r²SCAN run on In2LuOSc2Y (space group Cmcm) finished: crystal density = 6.449 g/cm³, nearest-neighbor distance averaged over all atoms = 2.566 angstrom, unit cell dimension a = 6.241 angstrom, lattice parameter b = 15.85 angstrom, length of lattice vector c = 6.242 angstrom, mean nearest-neighbor distance dNN(Y) = 2.655 angstrom
GGA-PBEsol run on Co2CsP2(100) slab (space group I4/mmm), 12.7 Å thick film finished: γ_surf = 1.16 J m⁻²
r²SCAN run on MoO4Zr (space group I41/amd) finished: average volume per atom = 10.5 Å3/atom
r²SCAN+D3(BJ) run on MgZn2Zr (space group Fm-3m) finished: average volume per atom = 17.1 Å3/atom
r²SCAN run on Co4CuHf8Rh3 (space group I4/mmm) (remark: doubtful: the cells may be in different spin or electronic states, so their differences needn't come from the stated change) finished: DOS within ~0.4 eV of EF = 0.615 states/eV per atom
r²SCAN run on AlCoLa2O6(11-20) slab (space group R-3), 8.0 Å thick film finished: γ_surf = 1.55 J m⁻²
HISS run on Ti2V2GaS8 (space group Imm2), (110) surface, 9.7 Å film finished: highest spin moment of any atom = 2.290 μB
r²SCAN run on F4MgMn(001) slab (space group C2/c), 3.6 Å thick film finished: γ_surf = 0.56 J m⁻²